Within HSE06 with spin–orbit coupling, the ZnSe/Cd0.625Zn0.375S heterojunction grown on ZnSe(001) is found to have a conduction band offset (Cd0.625Zn0.375S relative to ZnSe) of -0.516 eV, a valence band offset (ZnSe relative to Cd0.625Zn0.375S) of 0.622 eV, a calculated energy gap of ZnSe of 2.323 eV and a calculated energy gap of Cd0.625Zn0.375S of 2.429 eV.
VRh3(100) (Pm-3m) on a TiO2(112) (I4_1/amd) substrate was studied in r²SCAN+rVV10, where its shortest interatomic distance across the interface equals 1.79 Å and its interface dipole Δ equals -0.51 eV.
Within r²SCAN+rVV10, ZrO2(110) (Fm-3m) (distorted by relaxation) on a FeCo(110) (Pm-3m) substrate (remark: this method missed its lab check) is found to have an out-of-plane electronic dielectric constant of the film of 5.02.
HoRh(110) (Pm-3m) on an In(101) (I4/mmm) substrate was studied in r²SCAN+rVV10, where its interfacial work of separation equals 1.99 J/m², its shortest interatomic distance across the interface equals 2.64 Å and its work function of HoRh minus that of In equals -0.22 eV.
Within r²SCAN+rVV10 with HSE06 band edges, the SrMg2N2(10-11) (P-3m1)/Ba2OTe(001) (P4/nmm) interface is found to have a valence band offset (SrMg2N2 relative to Ba2OTe) of 1.00 eV and a conduction band offset (SrMg2N2 relative to Ba2OTe) of 1.53 eV.
Within r²SCAN+rVV10 with HSE06 band edges, the In(101)/Ca-terminated CaSnO3(010) interface is found to have a φ_Bn of 0.31 eV.
Within r²SCAN+rVV10, the Pd(001)/GaN(10−10) interface (remark: this method failed its lab check) is found to have an interfacial work of separation of 2.63 J/m², a work of adhesion (lesser of the work of separation and twice the metal surface energy) of 2.63 J/m² and a contact angle (CA) of 75 degrees.
monolayer ZrS2 on a Ti2CCl2 electrode was studied in r²SCAN+rVV10, where its energy per unit area to separate the interface into unrelaxed slabs equals 0.243 J/m², its height of the monolayer above the substrate surface equals 3.318 Å, its work function Φ of the contact equals 4.645 eV and its E_vac(with sheet) − E_vac(without sheet) equals 0.668 eV.
Within DFT-r2SCAN, crystalline NbN deposited on HfO2, with 4.5 interfacial O atoms per nm² (remark: a learned potential made the glass) is found to have a workfunction of the detached gate metal of 6.138 eV.
Within r²SCAN+rVV10 with HSE06 band edges, the 2D heterostructure Sb2Te2Se/ZrNBr is found to have a conduction band offset (Sb2Te2Se relative to ZrNBr) of -0.024 eV.
Within r²SCAN with HSE06 band edges, the Ta2Co/diamond(001) metal-semiconductor junction (remark: this method failed its lab check) is found to have a φ_Bn of 4.19 eV and a φ_Bp of 1.11 eV.
the Ag(111)/AlF3(01−12) interface was studied in r²SCAN+rVV10, where its interfacial spacing d equals 2.40 Å.
the Pt(111)/LaGaO3(120) interface was studied in r²SCAN+rVV10 (remark: this method failed a lab check: a work of adhesion's change between two substrates), where its interfacial work of separation equals 1.43 J/m², its work of adhesion (lesser of the work of separation and twice the metal surface energy) equals 1.43 J/m² and its contact angle (CA) equals 109 degrees.
Within r²SCAN+rVV10 with HSE06 band edges, the Ga2O3(100) (C2/m)/ZnFe2O4(100) (Fd-3m) interface is found to have a valence band offset (Ga2O3 relative to ZnFe2O4) of 0.45 eV and a conduction band offset (Ga2O3 relative to ZnFe2O4) of 1.73 eV.
RhGa on diamond(111) was studied in r²SCAN with HSE06 band edges (remark: this method failed its lab check), where its φ_Bn equals 4.06 eV and its φ_Bp equals 1.24 eV.
the Er2Pt/α-Ga2O3(0001) metal-semiconductor junction was studied in r²SCAN with HSE06 band edges (remark: this method failed its lab check; 4f levels left out), where its φ_Bn equals -0.02 eV and its φ_Bp equals 4.64 eV.
Within r²SCAN+rVV10, Ta3AlC2(0001) (P6_3/mmc) on a Sb2Te3(0001) (R-3m) substrate is found to have a shortest interatomic distance across the interface of 2.72 Å and an interface dipole Δ of 0.76 eV.
the Mg2Si(110) (Fm-3m)/La2Zr2O7(110) (Fd-3m) interface was studied in r²SCAN+rVV10 with HSE06 band edges, where its valence band offset (Mg2Si relative to La2Zr2O7) equals 3.59 eV and its conduction band offset (Mg2Si relative to La2Zr2O7) equals -1.42 eV.
Within r²SCAN+rVV10, MoS2(0001) (P6_3/mmc) on a NaScO2(0001) (R-3m) substrate is found to have an interfacial work of separation of 0.41 J/m², a shortest interatomic distance across the interface of 3.03 Å and an interface dipole Δ of 2.43 eV.
the YCuO2(10-10) (P6_3/mmc)/Bi2O2Se(101) (I4/mmm) interface was studied in r²SCAN+rVV10 with HSE06 band edges, where its valence band offset (YCuO2 relative to Bi2O2Se) equals -0.56 eV.
Within r²SCAN+rVV10 with HSE06 band edges, the GeS(100) (Pnma)/InGaO3(0001) (P6_3/mmc) interface is found to have a valence band offset (GeS relative to InGaO3) of 3.40 eV and a conduction band offset (GeS relative to InGaO3) of 1.79 eV.
Within DFT-HSE06, the CdS(110) (F-43m)/InAs(110) (F-43m) interface (remark: this method missed its lab check) is found to have a conduction band offset (CdS relative to InAs) of 0.47 eV.
Fddd TiSi2(010) on P21/c Bi2O3(10-1) was studied in r²SCAN+rVV10 (remark: this method failed a lab check: work of separation), where its interfacial work of separation equals 1.39 J/m².
In0.25Al0.75As/InP on InP(110) was studied in HSE06 with spin–orbit coupling, where its conduction band offset (InP relative to In0.25Al0.75As) equals -0.471 eV, its valence band offset (In0.25Al0.75As relative to InP) equals 0.143 eV, its calculated energy gap of In0.25Al0.75As equals 1.713 eV and its calculated energy gap of InP equals 1.384 eV.